DFT results

orthorhombic TaPd3(001) slab (Pmmn, #59), thickness t = 9.7 Å by MS-PBEl → DOS near EF (about ±0.2 eV) 0.575 states/eV per atom
tetragonal Zr2Co2Sn(100) slab (P4/mbm, #127), thickness t = 3.5 Å by PBEsol → DOS near EF (about ±0.2 eV) 1.028 states/eV per atom